Simulation summary

| compound | symmetry | system | method | remark | result | experiment |
|---|---|---|---|---|---|---|
| cubic perovskite BTO | - | under +3% shear between [001] and [110] | PBEsol | - | nearest-neighbor distance averaged over all atoms 2.145 Å; shortest bond length from Ba to its first coordination sphere 2.779 Å; distance from barium to the furthest atom in its first coordination sphere 2.838 Å | - |
| MgSn3N4 | Pm-3m | - | PET-OMat-S (machine-learned potential) | - | formation enthalpy 0.15 eV/atom | - |
| Sr₂SiPtO₆ | I4/m, tetragonal | - | HSE06 | - | D_calc 7.455 g/cm^3; nearest-neighbor distance averaged over all atoms 1.971 Å; unit-cell parameter a 5.318 Å; cell parameter along the c axis 7.787 Å; mean distance d_avg of the 6 nearest atoms from the Si site 1.811 Å | - |
| HfZrVTe₆ | Cm, monoclinic | ferromagnetically ordered | vdW-DF-cx | - | magnetization M 0.17 μ_B/atom | - |
| Ba2MnSe4 | Fmmm | - | r²SCAN | not the ground state | atomic volume 28.5 A^3/atom | - |
| TaRh | Pm-3m | on the lattice of ScRh | PBEsol | - | electronic density of states near the Fermi level (within about 0.2 eV) 1.451 states/eV per atom; ⟨v_F⟩ 4.262 10⁵ m/s | - |
| Pd₄Ag₅ | Immm, orthorhombic | - | PBEsol | - | D_calc 11.40 g/cm^3; nearest-neighbor distance averaged over all atoms 2.774 Å; unit-cell parameter a 2.818 Å; lattice constant b 8.439 Å; cell parameter along the c axis 11.82 Å; mean distance d_avg of the 12 nearest atoms from the Ag site 2.812 Å | - |
| TiCr₂Ag₉ | P4/mmm, tetragonal | - | PBEsol | - | formation enthalpy 0.27 eV/atom | - |
| Hf4ZrC4 | I4/m | - | r²SCAN | - | unit-cell parameter a 7.390 Å; cell parameter along the c axis 4.611 Å; D_calc 11.25 g/cm^3; nearest-neighbor distance averaged over all atoms 2.230 Å | - |
| Hf6GaN | R-3 | - | LDA | - | calculated E_g 0.00 eV | - |
| CrSi₂ (chromium disilicide) | Fddd, orthorhombic | - | SevenNet-0 (machine-learned potential) | - | formation enthalpy -0.41 eV/atom | CrSi2 (P6222): formation enthalpy = -77.3 kJ/mol, or -0.267 eV/atom (298 K) |
| Cr₄NiGaC₂ | P6̄m2, hexagonal | - | SevenNet-0 (machine-learned potential) | - | incompressibility 163 GPa | - |